Formula, Space group, experiment, Theory, Remark, Formation energy [eV/atom]
monoclinic Hf3S2Se3Te, Cm, -, HSE06+D3(BJ), -, -1.4
chalcopyrite GaAlP2, -, -, PBEsol+D3(BJ), doubtful: it includes the strain energy of another functional's geometry, -0.4
tetragonal Hf3CB2, I4/mmm, -, BEEF-vdW, -, -0.6
tetragonal ZnLaSn, P4/nmm, -, rSCAN, doubtful: it includes the strain energy of another functional's geometry, -0.6
Au2ZnGeS4, I-42m, -, r2SCAN-L, doubtful: it includes the strain energy of another functional's geometry, -0.3
Zr8Co2CuNi, P422, -, DFT (PBEsol), -, -0.3
CrB-type vanadium monoboride, -, formation enthalpy = -138.49 kJ/mol (298 K), vdW-DF3-opt2, -, -0.9
orthorhombic RbCu2VS4, Ama2, -, HSE06 hybrid DFT, -, -1.0
tetragonal BeOsSn, I4mm, -, TM, -, 0.0
rhombohedral Mg3ZnGe2O8, R-3m, -, BLYP, doubtful: it includes the strain energy of another functional's geometry, -2.2
tetragonal RuIr2CuAl4, P4mm, -, vdW-DF-C09, doubtful: it includes the strain energy of another functional's geometry, -0.7
monoclinic InGa3P2Bi2, Pm, -, HSE06 hybrid DFT, -, -0.1